Calculated properties

r2SCAN+rVV10 predicts that H2 Nb1 O6 Ta1 (space group R-3, rhombohedral) has a volume of 9 Å³ per atom.
r2SCAN gives magnesium cadmium zinc selenide (MgCdZnSe3) (space group P3m1, trigonal) a volume of 26 Å³ per atom.
r2SCAN gives Al3 As1 P2 (space group P3m1, trigonal) ((0001)-plane biaxial strain: -1.6%) a volume of 21 Å³ per atom.
r2SCAN+rVV10+SOC predicts that thallium hexafluoroarsenate (space group R-3, rhombohedral) has a volume of 14 Å³ per atom.